| Crystal | Functional | Remark | Reaction enthalpy at 298 K [eV] |
|---|---|---|---|
| conversion of gas-phase RuCl4 to solid elemental ruthenium and 2 equiv of Cl2 gas | ωB97M-V with measured sublimation enthalpies | this method missed its lab check | 0.87 |